Task: estimate the HSE result for the (11-20) surface of Nb4ZnSnC2 [P-6m2] (7.9 Å film).
Answer: E$_{vac}$ − E$_{F}$ 3.69 eV

Q: What does BEEF-vdW give for an Y$_{4}$SrSe$_{5}$(110) slab [C2/m] (t$_{film}$ = 7.7 Å)?
A: The E$_{vac}$ − E$_{F}$ is 3.57 eV.

Task: estimate the HSE result for W$_{3}$SeS [Cmcm].
Answer: calculated VBM–CBM gap 0.00 eV

Task: estimate the HSEsol result for a BiScSe$_{3}$(010) slab [P2$_{1}$/m] (t$_{film}$ = 5.9 Å).
Answer: calculated VBM–CBM gap 1.34 eV

Q: What does r²SCAN give for WV$_{3}$ [Immm]?
A: The average DOS within approximately ±0.4 eV of the Fermi level is 1.261 states/eV per atom.

Q: What does M06-2X give for SnAg$_{2}$BaS$_{2}$Se$_{2}$ [C2]?
A: The calculated VBM–CBM gap is 3.75 eV.

Task: estimate the GGA-PBEsol result for Al$_{2}$Rh$_{3}$Fe [P4/mmm].
Answer: bulk modulus B$_{0}$ 215 GPa

Task: estimate the GGA-PBEsol result for an As-for-O substitution (site 2 of 2) in beta-BeH$_{2}$O$_{2}$ (1-in-16 replacement).
Answer: total magnetic moment per cell 1 μB

Task: estimate the PET-OMat-S (machine-learned potential) result for Mn substituting for Ni in Nb3NiS6 [P6322] (1 in 4).
Answer: substitutional energy -0.86 eV

Task: estimate the GGA-PBEsol result for a ZnCu$_{5}$Au$_{4}$(010) slab [C2/m] (t$_{film}$ = 3.9 Å).
Answer: average DOS within approximately ±0.2 eV of the Fermi level 0.378 states/eV per atom

Task: estimate the r²SCAN result for the (110) surface of MgO2 [Pa-3] (3.4 Å film).
Answer: E$_{vac}$ − E$_{CBM}$ 2.56 eV

Task: estimate the HSE result for an In-for-Zn substitution in Al$_{2}$Zn$_{3}$Se$_{6}$ [R3] (In doping level: 8.33%) (remark: doubtful).
Answer: total magnetic moment per cell 1 μB

Q: What does GGA-PBEsol give for Al$_{2}$CuNiCo [P3m1]?
A: The formation energy from the elements is -0.28 eV/atom.

Q: What does PBEsol+D3 give for a Cd-for-In substitution (site 1 of 4) in Ga$_{4}$In$_{4}$P$_{7}$As [Cm] (1-in-12 replacement) (remark: doubtful: it includes the strain energy of another functional's geometry)?
A: The substitutional energy is 0.77 eV.

Q: What does HSE give for the (10-10) surface of MoNi5 [P-62m] (15.1 Å film)?
A: The calculated VBM–CBM gap is 0.00 eV.

Task: estimate the HSE result for Mg3Pb4Se7 [C2/m].
Answer: calculated largest eigenvalue gap in the neighborhood of the Fermi level 1.251 eV and calculated energy gap between occupied and unoccupied states 1.251 eV

Q: What does PBEsol+D3(BJ) give for In substituting for Mg in MgHg3S4 [P-43m] (1 in 4)?
A: The calculated energy gap between occupied and unoccupied states is 0.000 eV.

Q: What does r²SCAN give for a (10-10) film of GdPdSb (about 8 Å thick, with Au for the outermost Pd)?
A: The average DOS within approximately ±0.2 eV of the Fermi level is 0.248 states/eV per atom, the spin polarization around the Fermi energy is 3.95 % and the largest atomic spin magnetic moment is 6.883 μB.

Task: estimate the r²SCAN result for a neutral Pd-site vacancy (8-fold site) in Pd$_{2}$Te$_{3}$ [R$\bar{3}$] (in the palladium-rich limit, using a cell of 40 atoms) (remark: doubtful).
Answer: formation energy E$_{f}$ 0.44 eV

Task: estimate the r²SCAN result for an As-for-Sn substitution in Sn$_{2}$Ca$_{6}$NF [I4/mmm] (1-in-6 replacement) (remark: doubtful).
Answer: total magnetic moment per cell 0.207 μB and largest atomic spin magnetic moment 0.005 μB

Q: What does HSEsol give for the (101) surface of BaMgBiH [P4/nmm] (8.4 Å film) (remark: doubtful: it includes the strain energy of another functional's geometry)?
A: The surface energy is 0.60 J/m^2.

Task: estimate the HSE result for Ca3InO [Pm-3m] (remark: doubtful: it includes the strain energy of another functional's geometry).
Answer: formation energy from the elements -1.44 eV/atom

Q: What does r²SCAN give for Ag$_{3}$ScY$_{2}$S$_{6}$ [P31m] (remark: doubtful)?
A: The electron effective mass m* is 1.12 m0.

Task: estimate the HSE result for a MgCs$_{2}$Br$_{4}$(100) slab [I4/mmm] (t$_{film}$ = 10.7 Å).
Answer: E$_{vac}$ − E$_{CBM}$ 1.64 eV